crystal & symmetry & system & method & result & measured \\
\hline
Be9BO9N & Cm, no. 8 & - & r²SCAN & volume per atom 6.8 Å³/atom & - \\
SrCuC & P-1, no. 2 & - & r²SCAN & density 4.86 g/cm3; energy above the convex hull of competing phases 44 meV per atom; cohesive energy (E_coh) 4.51 eV atom⁻¹; N(EF) 0.22 per eV per atom & - \\
MgTi4Mn2 & R-3m, no. 166 & - & r²SCAN & maximum local magnetic moment 3.84 μB; saturation magnetization 0.00 T; absolute DOS spin polarization at EF 0.00 %; energy gain of the FM state over the most stable alternative spin configuration -96 meV per magnetic atom & - \\
Bi3NbO5 & P21/c, no. 14 & - & r2SCAN+rVV10 & density 8.57 g/cm3; energy above the convex hull of competing phases 61 meV per atom; cohesive energy (E_coh) 4.95 eV atom⁻¹; N(EF) 0.08 per eV per atom & - \\
HfSnWSe6 & P2, no. 3 & - & r2SCAN+rVV10 & density 6.61 g/cm3; energy above the convex hull of competing phases 63 meV per atom; cohesive energy (E_coh) 4.67 eV atom⁻¹; N(EF) 0.07 per eV per atom & - \\
LaAuRuO4 & Pmc21, no. 26 & - & r²SCAN & volume per atom 14.0 Å³/atom & - \\
(10-12) GaTi4N3 surface & P63/mmc, no. 194 & - & r²SCAN & WF 3.33 eV & - \\
Tb3V & P4/mmm, no. 123 & - & r²SCAN & formation energy from the elements 0.21 eV atom⁻¹ & - \\
W2SiO6 & Fddd & - & r²SCAN & formation energy from the elements -2.18 eV atom⁻¹ & - \\
Ba3WP4 & Pnma & - & the learned potential PET-MAD, at its own relaxed structure and not DFT's & MLIP-relaxed volume 29.60 Å³/atom; ML-potential energy of formation for structures optimised with the same potential -1.113 eV atom⁻¹; formation energy with respect to competing phases, with relaxations and energies from the same ML interatomic potential -63 meV per atom & - \\
InGaSe2 & R3m & - & r2SCAN+rVV10 & density 5.30 g/cm3; energy above the convex hull of competing phases 28 meV per atom; cohesive energy (E_coh) 3.41 eV atom⁻¹ & - \\
CoSc2VN4 & P1 & - & r²SCAN & density 5.09 g/cm3; energy above the convex hull of competing phases 245 meV per atom; cohesive energy (E_coh) 5.76 eV atom⁻¹; N(EF) 0.13 per eV per atom & - \\
Ti2Ni9Si & R-3m, no. 166 & - & r²SCAN & net magnetization 0.00 Bohr magnetons per atom & - \\
Sr2Mg3O5 & C2/m, no. 12 & - & PET-MAD, harmonic, on a structure that the potential relaxed and DFT didn't & frequency of the softest zone-centre optic mode with a machine-learning interatomic potential (negative when imaginary) 76 1/cm; highest Γ-point phonon frequency without LO-TO splitting (machine-learning potential) 632 1/cm; lowest phonon frequency at cell-doubling wavevectors from a machine-learning potential (negative if imaginary) 51 1/cm; most negative phonon frequency (MLIP, 0 if no imaginary modes) 0 1/cm; MLIP maximum phonon frequency 644 1/cm; mean phonon frequency ⟨ω⟩ (MLIP) 328 1/cm & - \\
Hf3O4H4 & P2/c & - & HSE & computed energy gap 0.00 eV & - \\
Mo11Si5 & I422 & no spin & r²SCAN & density 8.46 g/cm3; cohesive energy (E_coh) 5.54 eV atom⁻¹; N(EF) 0.673 per eV per atom & - \\
Sr2N2Se & I41/amd, no. 141 & - & r²SCAN & net magnetization 0.00 Bohr magnetons per atom & - \\
zircon-type scandium arsenate & - & - & r²SCAN & density 4.41 g/cm3; energy above the convex hull of competing phases -117 meV per atom; cohesive energy (E_coh) 5.51 eV atom⁻¹ & - \\
(101) CoNiIr2 surface & I-4m2, no. 119 & - & r²SCAN & E_surf 2.60 J/m2 & - \\
CuBS2 & R-3m, no. 166 & - & r²SCAN & formation energy from the elements 0.21 eV atom⁻¹ & - \\
(210) V4Fe8Ga3Si surface & Pm-3m, no. 221 & - & r²SCAN & E_surf 2.48 J/m2 & - \\
BaLaSbO5 & P-1 & - & r²SCAN & volume per atom 15.5 Å³/atom & - \\
germanium disulfide & P6222, no. 180 & - & r2SCAN+rVV10 & formation energy from the elements -0.08 eV atom⁻¹ & GeS2 (phase not stated): formation enthalpy -125.4 kJ/mol (298 K) \\
CaPdSn & Pnma & (201) surface & r²SCAN & WF 3.49 eV & - \\